Calculated properties

silyl-transfer reaction WOF4 + Si2Cl6 → WO(SiCl3)F3 + SiCl3F in the gas phase by ωB97X-D3(BJ) => r(W–Si) for the bond formed in the first product 2.56 Å, W-Si Mayer BO (bond formed, product 1) 0.85, q_Hirshfeld(W) in product 1 0.81 e, r_Si–F (new bond in product 2) 1.58 Å, Mayer bond order of the new Si-F bond in the second product 1.18, q_Hirshfeld(Si) in product 2 0.42 e